## monoclinic C6H14ClNO5 [#4]
r2SCAN+rVV10 results
occupation n_2p per C atom: 2.6
centre of gravity of the occupied C 2p states with respect to the top of the valence band: -5.32 eV
occupation n_1s per H atom: 0.6
centre of gravity of the occupied H 1s states with respect to the top of the valence band: -5.66 eV
occupation n_2p per O atom: 4.7
centre of gravity of the occupied O 2p states with respect to the top of the valence band: -3.52 eV

## tetragonal Ba1 Ca2 Pt2 [#139]
r²SCAN results
occupation n_5p per Ba atom: 6.0
occupied Ba 5p band center relative to the Fermi level: -14.14 eV
occupation n_5d per Pt atom: 9.5
occupied Pt 5d band center relative to the Fermi level: -2.88 eV

## AcIrSbO [P4/nmm]
r²SCAN results
occupation n_6d per Ac atom: 1.4
occupied Ac 6d band center relative to the Fermi level: -4.48 eV
occupation n_5f per Ac atom: 0.5
occupied Ac 5f band center relative to the Fermi level: -3.95 eV
occupation n_5d per Ir atom: 8.2
occupied Ir 5d band center relative to the Fermi level: -3.32 eV

## La8Ge3PTe4 [R-3m]
r2SCAN+rVV10 results
occupation n_5d per La atom: 2.0
occupation n_4f per La atom: 0.1
occupied La 4f band center relative to the Fermi level: -1.76 eV
occupation n_4s per Ge atom: 1.4
occupied Ge 4s band center relative to the Fermi level: -7.48 eV
occupation n_4p per Ge atom: 3.1

## tetragonal Ga1 Ni2 V1 [#139]
r²SCAN results
occupation n_4p per Ga atom: 2.8
occupied Ga 4p band center relative to the Fermi level: -3.94 eV

## tetragonal In1 Si3 Sr2 Zn4 [#115]
r²SCAN results
occupation n_3p per Si atom: 3.9
occupied Si 3p band center relative to the Fermi level: -2.85 eV

## FeV3O8 [Cm]
r2SCAN+U results
occupation n_3d per Fe atom: 5.6
centre of gravity of the occupied Fe 3d states with respect to the top of the valence band: -6.57 eV
occupation n_3d per V atom: 2.9
centre of gravity of the occupied V 3d states with respect to the top of the valence band: -4.27 eV
occupation n_2p per O atom: 4.9
centre of gravity of the occupied O 2p states with respect to the top of the valence band: -4.19 eV

## Lu2Nb2O7 [Fd-3m]
r²SCAN results
occupation n_2p per O atom: 4.9
occupied O 2p band center relative to the Fermi level: -5.76 eV

## monoclinic Hf1 Se1 Te1 [#12]
r2SCAN+rVV10 results
occupation n_5d per Hf atom: 2.7
occupation n_5s per Te atom: 1.8
centre of gravity of the occupied Te 5s states with respect to the top of the valence band: -11.16 eV
occupation n_5p per Te atom: 4.4
centre of gravity of the occupied Te 5p states with respect to the top of the valence band: -2.64 eV
occupation n_4p per Se atom: 4.5

## hexagonal Ag1 Au1 In3 Ir1 Y3 [#174]
r²SCAN results
occupation n_5d per Au atom: 9.6
occupied Au 5d band center relative to the Fermi level: -4.89 eV
occupation n_5s per In atom: 1.2
occupied In 5s band center relative to the Fermi level: -5.92 eV
occupation n_5p per In atom: 2.4
occupied In 5p band center relative to the Fermi level: -2.53 eV

## triclinic C14H18N2O5 [#2]
r2SCAN+rVV10 results
occupation n_2p per C atom: 2.7
centre of gravity of the occupied C 2p states with respect to the top of the valence band: -5.14 eV
occupation n_1s per H atom: 0.6
centre of gravity of the occupied H 1s states with respect to the top of the valence band: -5.95 eV
occupation n_2p per O atom: 4.7
centre of gravity of the occupied O 2p states with respect to the top of the valence band: -4.29 eV

## tetragonal La3 Mg2 Sc1 [#123]
r²SCAN results
occupation n_5d per La atom: 2.7
occupied La 5d band center relative to the Fermi level: -1.10 eV
occupation n_4f per La atom: 0.1
occupied La 4f band center relative to the Fermi level: -0.62 eV
occupation n_3d per Sc atom: 1.5
occupied Sc 3d band center relative to the Fermi level: -0.84 eV

## hexagonal Au1 C2 Ga1 Sc4 [#187]
r²SCAN results
occupation n_3d per Sc atom: 1.7
occupation n_5d per Au atom: 9.7
occupied Au 5d band center relative to the Fermi level: -5.09 eV
occupation n_4s per Ga atom: 1.4
occupied Ga 4s band center relative to the Fermi level: -5.51 eV
occupation n_4p per Ga atom: 2.3

## orthorhombic Fe1 Sc1 Zr2 [#44]
r²SCAN results
occupation n_3d per Sc atom: 1.9
occupied Sc 3d band center relative to the Fermi level: -1.43 eV
occupation n_4d per Zr atom: 3.2
occupied Zr 4d band center relative to the Fermi level: -1.65 eV
occupation n_3d per Fe atom: 6.9
occupied Fe 3d band center relative to the Fermi level: -1.75 eV

## tetragonal B1 K1 O8 S2 [#130]
r²SCAN results
occupation n_2p per O atom: 4.8
centre of gravity of the occupied O 2p states with respect to the top of the valence band: -2.88 eV

## orthorhombic silica [#36]
r²SCAN results
occupation n_3p per Si atom: 0.9
centre of gravity of the occupied Si 3p states with respect to the top of the valence band: -4.55 eV
occupation n_2p per O atom: 5.2
centre of gravity of the occupied O 2p states with respect to the top of the valence band: -2.67 eV

## orthorhombic Au2 Ga1 Sn1 [#59]
r²SCAN results
occupation n_5s per Sn atom: 1.7
occupied Sn 5s band center relative to the Fermi level: -7.11 eV
occupation n_5p per Sn atom: 2.6
occupied Sn 5p band center relative to the Fermi level: -3.51 eV

## monoclinic Ag1 Co1 La4 [#15]
r²SCAN results
occupation n_4d per Ag atom: 9.7
occupied Ag 4d band center relative to the Fermi level: -5.15 eV

## monoclinic Ag1 Mn6 O24 P7 [#11]
r2SCAN+U results
occupation n_2p per O atom: 5.1
centre of gravity of the occupied O 2p states with respect to the top of the valence band: -4.55 eV

## monoclinic F2 O3 Se1 Ti1 [#14]
r2SCAN+rVV10 results
occupation n_3d per Ti atom: 1.9
centre of gravity of the occupied Ti 3d states with respect to the top of the valence band: -3.56 eV
occupation n_4p per Se atom: 2.0
centre of gravity of the occupied Se 4p states with respect to the top of the valence band: -4.63 eV
occupation n_2p per O atom: 4.8
centre of gravity of the occupied O 2p states with respect to the top of the valence band: -2.44 eV

## triclinic (C4H10O2N)Cl·H2O [#1]
r2SCAN+rVV10 results
occupation n_2p per N atom: 3.9
centre of gravity of the occupied N 2p states with respect to the top of the valence band: -6.82 eV
occupation n_3p per Cl atom: 5.7
centre of gravity of the occupied Cl 3p states with respect to the top of the valence band: -0.26 eV

## VCrAl [P3m1]
r²SCAN results
occupation n_3d per V atom: 4.0
occupied V 3d band center relative to the Fermi level: -1.20 eV
occupation n_3d per Cr atom: 5.2
occupied Cr 3d band center relative to the Fermi level: -1.61 eV
occupation n_3p per Al atom: 2.5
occupied Al 3p band center relative to the Fermi level: -3.06 eV

## Ni2PdGe2 [Immm]
r²SCAN results
occupation n_4p per Ge atom: 2.9
occupied Ge 4p band center relative to the Fermi level: -4.42 eV

## monoclinic Cl6 Cs2 Mn1 Tl2 [#12]
r2SCAN+U+rVV10 results
occupation n_5p per Cs atom: 6.0
centre of gravity of the occupied Cs 5p states with respect to the top of the valence band: -7.30 eV
occupation n_6s per Tl atom: 1.9
centre of gravity of the occupied Tl 6s states with respect to the top of the valence band: -3.64 eV
occupation n_6p per Tl atom: 0.8
occupation n_3d per Mn atom: 5.2

## BaLaNiTe3 [Cmcm]
r2SCAN+rVV10 results
occupation n_5p per Ba atom: 6.0
centre of gravity of the occupied Ba 5p states with respect to the top of the valence band: -13.86 eV
occupation n_5d per La atom: 2.0
occupation n_4f per La atom: 0.2
centre of gravity of the occupied La 4f states with respect to the top of the valence band: -1.59 eV
occupation n_3d per Ni atom: 8.8

## monoclinic Hf1 Ni1 Zn11 [#12]
r²SCAN results
occupation n_5d per Hf atom: 3.9
occupied Hf 5d band center relative to the Fermi level: -2.08 eV
occupation n_3d per Ni atom: 9.1
occupied Ni 3d band center relative to the Fermi level: -1.83 eV
occupation n_3d per Zn atom: 10
occupied Zn 3d band center relative to the Fermi level: -7.78 eV

## orthorhombic La1 Ni1 Si2 [#65]
r²SCAN results
occupation n_3p per Si atom: 2.9
occupied Si 3p band center relative to the Fermi level: -3.42 eV

## monoclinic Cr1 Nd1 O1 S2 [#12]
r²SCAN results
occupation n_5d per Nd atom: 1.4
centre of gravity of the occupied Nd 5d states with respect to the top of the valence band: -3.80 eV
occupation n_3d per Cr atom: 4.4
centre of gravity of the occupied Cr 3d states with respect to the top of the valence band: -2.49 eV
occupation n_2p per O atom: 4.9
centre of gravity of the occupied O 2p states with respect to the top of the valence band: -3.91 eV

## cubic Fe1 Hf1 Ni1 Zr1 [#216]
r²SCAN results
occupation n_5d per Hf atom: 3.1
occupied Hf 5d band center relative to the Fermi level: -2.48 eV
occupation n_4d per Zr atom: 3.2
occupied Zr 4d band center relative to the Fermi level: -2.49 eV
occupation n_3d per Fe atom: 6.9
occupied Fe 3d band center relative to the Fermi level: -1.82 eV

## Ce3Si6N11 [P4bm]
r²SCAN results
occupation n_5d per Ce atom: 1.3
centre of gravity of the occupied Ce 5d states with respect to the top of the valence band: -4.54 eV
occupation n_4f per Ce atom: 1.2
centre of gravity of the occupied Ce 4f states with respect to the top of the valence band: -0.51 eV
occupation n_3p per Si atom: 1.1
centre of gravity of the occupied Si 3p states with respect to the top of the valence band: -6.79 eV

## tetragonal Pd1 Pt3 Sb4 Sr2 [#115]
r²SCAN results
occupation n_4d per Pd atom: 9.4
occupied Pd 4d band center relative to the Fermi level: -3.07 eV
occupation n_5d per Pt atom: 9.2
occupied Pt 5d band center relative to the Fermi level: -3.60 eV
occupation n_5s per Sb atom: 1.7
occupied Sb 5s band center relative to the Fermi level: -9.83 eV

## monoclinic Bi2 In3 Mg2 [#12]
r2SCAN+rVV10 results
occupation n_5s per In atom: 1.5
occupied In 5s band center relative to the Fermi level: -4.88 eV
occupation n_5p per In atom: 1.9
occupation n_6s per Bi atom: 1.8
occupied Bi 6s band center relative to the Fermi level: -10.89 eV
occupation n_6p per Bi atom: 3.6